[r²SCAN+rVV10] free-standing (111) slab of nonpolar orthorhombic (Pbcn) HfO2 with 5 cation layers, indexed on a 4.9 × 5.7 × 5.2 Å cell, bare (remark: not checked against measurements): cation layer 1–2 spacing (surface layer = 1, avg. of both sides) = 3.018 Å, cation layer 2–3 spacing (surface layer = 1, avg. of both sides) = 3.029 Å
[r²SCAN+rVV10] slab model of the orthorhombic Pca21 ZrO2 (010) surface (free-standing, 6 cation layers), polar axis c, at +3% biaxial strain, bare (remark: not checked against measurements; it may have no barrier to the lower form; only metastable): cation layer 1–2 spacing (surface layer = 1, avg. of both sides) = 2.193 Å, cation layer 2–3 spacing (surface layer = 1, avg. of both sides) = 2.663 Å, cation layer 3–4 spacing (surface layer = 1, avg. of both sides) = 2.267 Å
[r²SCAN+rVV10] slab model of the orthorhombic Pca21 Hf0.5Zr0.5O2 (001) surface (free-standing, 6 cation layers), polar axis c, Hf and Zr in alternate planes, 1×2 cell, with 1 × (F⁻ added on the positive face and O replaced by F on the negative face) per 53 Å² cell (remark: not checked against measurements): out-of-plane distance between metal-ion layers 1 and 2, numbered from the positively poled face = 2.473 Å, out-of-plane distance between metal-ion layers 2 and 3, numbered from the positively poled face = 2.567 Å, out-of-plane distance between metal-ion layers 3 and 4, numbered from the positively poled face = 2.538 Å, out-of-plane distance between metal-ion layers 4 and 5, numbered from the positively poled face = 2.574 Å, out-of-plane distance between metal-ion layers 5 and 6, numbered from the positively poled face = 2.551 Å